Calculated properties

formula & space group & functional & formation energy [eV per atom] \\
\hline
Y5C & R-3m & optPBE-vdW & -0.2 \\